Simulation summary

an isolated pair of neutral P and Ca atoms, lowest electronic state found, relative to the separate atoms
functional: scalar-relativistic Hartree-Fock
remark: not checked against measurements
interaction energy at a separation of 1 Å: 86.19 eV
interaction energy at a separation of 1.1 Å: 56.21 eV
interaction energy at a separation of 1.2 Å: 37.43 eV
interaction energy at a separation of 1.3 Å: 25.66 eV
interaction energy at a separation of 1.4 Å: 18.16 eV
interaction energy at a separation of 1.5 Å: 13.23 eV

an isolated pair of neutral Tc and Os atoms, lowest electronic state found, relative to the separate atoms
functional: scalar-relativistic Hartree-Fock
remark: not checked against measurements; lacks spin-orbit coupling, which matters here
interaction energy at a separation of 1.1 Å: 142.0 eV
interaction energy at a separation of 1.2 Å: 86.19 eV
interaction energy at a separation of 1.3 Å: 52.24 eV
interaction energy at a separation of 1.4 Å: 31.76 eV
interaction energy at a separation of 1.5 Å: 19.65 eV
interaction energy at a separation of 1.6 Å: 12.67 eV

pair of neutral Se and Te atoms in vacuum, lowest state found, E(AB) − E(A) − E(B)
functional: scalar-relativistic PBE0
remark: not checked against measurements
interaction energy at a separation of 1.3 Å: 59.10 eV
interaction energy at a separation of 1.4 Å: 38.69 eV
interaction energy at a separation of 1.5 Å: 24.55 eV
interaction energy at a separation of 1.6 Å: 14.77 eV
interaction energy at a separation of 1.8 Å: 3.538 eV
interaction energy at a separation of 2 Å: -1.338 eV

an isolated pair of neutral Ga and As atoms, lowest electronic state found, relative to the separate atoms
functional: scalar-relativistic Hartree-Fock
remark: not checked against measurements
interaction energy at a separation of 0.6 Å: 902.5 eV
interaction energy at a separation of 0.7 Å: 532.6 eV
interaction energy at a separation of 0.8 Å: 301.1 eV
interaction energy at a separation of 0.9 Å: 174.3 eV
interaction energy at a separation of 1 Å: 105.5 eV
interaction energy at a separation of 1.1 Å: 66.37 eV

pair of neutral Mn and As atoms in vacuum, lowest state found, E(AB) − E(A) − E(B)
functional: scalar-relativistic ωB97M-V
remark: not checked against measurements
interaction energy at a separation of 1.2 Å: 42.02 eV
interaction energy at a separation of 1.3 Å: 26.77 eV
interaction energy at a separation of 1.4 Å: 16.60 eV
interaction energy at a separation of 1.5 Å: 10.08 eV
interaction energy at a separation of 1.6 Å: 5.924 eV
interaction energy at a separation of 1.8 Å: 1.607 eV

an isolated pair of neutral Cu and Nb atoms, lowest electronic state found, relative to the separate atoms
functional: scalar-relativistic ωB97M-V
remark: not checked against measurements
interaction energy at a separation of 1.3 Å: 27.83 eV
interaction energy at a separation of 1.4 Å: 17.22 eV
interaction energy at a separation of 1.5 Å: 10.56 eV
interaction energy at a separation of 1.6 Å: 6.317 eV
interaction energy at a separation of 1.8 Å: 1.754 eV
interaction energy at a separation of 2 Å: -0.346 eV

pair of neutral Ga and Pt atoms in vacuum, lowest state found, E(AB) − E(A) − E(B)
functional: scalar-relativistic r2SCAN
remark: not checked against measurements
interaction energy at a separation of 0.35 Å: 8368.6 eV
interaction energy at a separation of 0.4 Å: 5708.5 eV
interaction energy at a separation of 0.45 Å: 4025.1 eV
interaction energy at a separation of 0.5 Å: 2890.1 eV
interaction energy at a separation of 0.6 Å: 1512.7 eV
interaction energy at a separation of 0.7 Å: 833.0 eV

pair of neutral He and Cr atoms in vacuum, lowest state found, E(AB) − E(A) − E(B)
functional: scalar-relativistic Hartree-Fock
remark: not checked against measurements
interaction energy at a separation of 2 Å: 0.517 eV
interaction energy at a separation of 2.2 Å: 0.353 eV
interaction energy at a separation of 2.4 Å: 0.246 eV
interaction energy at a separation of 2.6 Å: 0.171 eV
interaction energy at a separation of 2.8 Å: 0.118 eV

pair of neutral O and Ca atoms in vacuum, lowest state found, E(AB) − E(A) − E(B)
functional: scalar-relativistic CCSD(T)
remark: not checked against measurements
interaction energy at a separation of 0.1 Å: 11716.6 eV
interaction energy at a separation of 0.125 Å: 8219.8 eV
interaction energy at a separation of 0.15 Å: 6054.1 eV
interaction energy at a separation of 0.2 Å: 3555.2 eV
interaction energy at a separation of 0.25 Å: 2229.3 eV
interaction energy at a separation of 0.3 Å: 1478.1 eV

pair of neutral N and La atoms in vacuum, lowest state found, E(AB) − E(A) − E(B)
functional: scalar-relativistic ωB97M-V
remark: not checked against measurements
interaction energy at a separation of 0.2 Å: 7224.0 eV
interaction energy at a separation of 0.25 Å: 4441.6 eV
interaction energy at a separation of 0.3 Å: 2926.8 eV
interaction energy at a separation of 0.35 Å: 2035.9 eV
interaction energy at a separation of 0.4 Å: 1457.6 eV
interaction energy at a separation of 0.45 Å: 1056.8 eV

pair of neutral Nb and I atoms in vacuum, lowest state found, E(AB) − E(A) − E(B)
functional: scalar-relativistic r2SCAN
remark: not checked against measurements
interaction energy at a separation of 0.8 Å: 626.7 eV
interaction energy at a separation of 0.9 Å: 399.4 eV
interaction energy at a separation of 1 Å: 264.7 eV
interaction energy at a separation of 1.1 Å: 178.7 eV
interaction energy at a separation of 1.2 Å: 121.5 eV
interaction energy at a separation of 1.3 Å: 83.25 eV

an isolated pair of neutral Si and Mo atoms, lowest electronic state found, relative to the separate atoms
functional: scalar-relativistic MP2
remark: not checked against measurements
interaction energy at a separation of 2.2 Å: -1.495 eV

an isolated pair of neutral Ne atoms, lowest electronic state found, relative to the separate atoms
functional: scalar-relativistic ωB97M-V
remark: the same calculation in r2SCAN missed its lab check on noble gases' repulsion below 80 eV
interaction energy at a separation of 2.4 Å: 0.042 eV
interaction energy at a separation of 2.6 Å: 0.010 eV

pair of neutral Cl and Pd atoms in vacuum, lowest state found, E(AB) − E(A) − E(B)
functional: scalar-relativistic LDA
remark: not checked against measurements
interaction energy at a separation of 0.25 Å: 8317.4 eV
interaction energy at a separation of 0.3 Å: 5524.7 eV
interaction energy at a separation of 0.35 Å: 3822.5 eV
interaction energy at a separation of 0.4 Å: 2661.0 eV
interaction energy at a separation of 0.45 Å: 1906.2 eV
interaction energy at a separation of 0.5 Å: 1402.9 eV

an isolated pair of neutral K and Pt atoms, lowest electronic state found, relative to the separate atoms
functional: scalar-relativistic ωB97M-V
remark: not checked against measurements
interaction energy at a separation of 0.7 Å: 658.7 eV
interaction energy at a separation of 0.8 Å: 389.4 eV
interaction energy at a separation of 0.9 Å: 235.0 eV

pair of neutral Nb and Te atoms in vacuum, lowest state found, E(AB) − E(A) − E(B)
functional: scalar-relativistic MP2
remark: not checked against measurements
interaction energy at a separation of 2.4 Å: -3.954 eV